| formula | symmetry | theory | ΔE_f [eV/atom] |
|---|---|---|---|
| NiCoPt6Ge4Si4 | Cm, monoclinic | PBE | -0.53 |